At the PBE0 level, hexagonal KCdCO3Cl [#187] shows a calculated band gap of 3.77 eV.

At the DFT-HSE06 level, rhombohedral ordered PtS0.5Se0.5Te [#160] shows a density of states within about 0.2 eV of the Fermi level of 0.264 states/eV per atom.

At the LAK level, Ru3Ni [Pmm2] (+1.5% biaxial strain in the (001) plane) shows a density of states within about 0.2 eV of the Fermi level of 1.051 states/eV per atom, a mean Fermi velocity of 3.495 10⁵ m/s, an energy relative to the unstrained cell of 9.029 meV/atom and a mean in-plane stress, positive in tension of 7.199 GPa.

At the DFT-HSE06 level, tetragonal Ca3Fe2O4Cl2 [#139] (remark: doubtful: it includes the strain energy of another functional's geometry) shows a formation energy of -2.25 eV per atom.